DFT results

Q: What does PET-OMAD-S (machine-learned potential) give for a neutral B interstitial in Ta2Nb3N5 (P-6m2) (40-atom cell, from the pure elements)?
A: The formation enthalpy is 3.87 eV.

Q: What does GGA-PBE give for a neutral Tl vacancy in Ti3TlN (Pm-3m) (35-atom cell, from the pure elements)?
A: The formation enthalpy is 2.04 eV.

Task: estimate the GGA-PBE result for a neutral B interstitial in Au (Fm-3m) (27-atom cell, from the pure elements) (remark: doubtful).
Answer: formation enthalpy 1.53 eV

Task: estimate the rev-vdW-DF2 result for a neutral missing selenium atom in trigonal Mo2SeTe3 (#156) (vs. pure elements, 24 atoms/cell).
Answer: formation enthalpy 3.43 eV

Q: What does r²SCAN+rVV10 give for a neutral missing zirconium atom in tetragonal Zr2Zn (#139) (27-atom supercell, Zn-rich conditions) (remark: doubtful: it includes the strain energy of another functional's geometry)?
A: The formation enthalpy is 1.43 eV.

Task: estimate the GGA-PBEsol result for a neutral C interstitial in AlCu (R-3m) (32-atom cell, Al-rich) (remark: doubtful: it includes the strain energy of another functional's geometry).
Answer: formation enthalpy 1.69 eV

Q: What does PET-OMat-S+D3(BJ) (machine-learned potential) give for neutral antisite aluminum on the sulfur sublattice in monoclinic Al4Se3S (#8) (vs. pure elements, 32 atoms/cell)?
A: The formation enthalpy is 4.39 eV.

Q: What does MACE-MPA-0 (machine-learned potential) give for a neutral missing oxygen atom in cubic Mg2SiO4 (#227) (vs. pure elements, 28 atoms/cell)?
A: The formation enthalpy is 6.74 eV.

Task: estimate the MACE-MPA-0 (machine-learned potential) result for neutral antisite aluminum on the indium sublattice in rhombohedral AlGa2InO6 (#146) (vs. pure elements, 40 atoms/cell).
Answer: formation enthalpy -3.22 eV

Q: What does GGA-PBE give for neutral antisite indium on the arsenic sublattice (next to 1 Ga and 3 In) in trigonal GaInPAs (#156) (vs. pure elements, 32 atoms/cell) (remark: doubtful)?
A: The formation enthalpy is 1.77 eV.

Q: What does GGA-PBE give for a neutral missing tantalum atom (site 1 of 2) in monoclinic Ta2HfMgO8 (#5) (vs. pure elements, 24 atoms/cell)?
A: The formation enthalpy is 16.07 eV.

Task: estimate the DFT-LDA result for a neutral H interstitial in In2AlNAs2 (Imm2) (30-atom cell, from the pure elements) (remark: doubtful: it includes the strain energy of another functional's geometry).
Answer: formation enthalpy -0.54 eV